Simulation summary

formula & symmetry & case & functional & theoretical direct gap E_g,dir [eV] \\
\hline
In2Al3N5 & R-3m & at 5 GPa & HSE06 & 3.829 \\